{"formula": "L12 AlCu3", "case": "lead dissolved at low concentration", "xc": "DFT-r2SCAN", "heat of solution of Pb on Al's site [eV]": 1.69, "heat of solution of Pb on Al's site at saturation [eV]": 1.69, "change of volume by one atom of Pb on Al's site [Å³]": 11.7, "binding energy of Pb on Al's site with a vacancy [eV]": 0.43}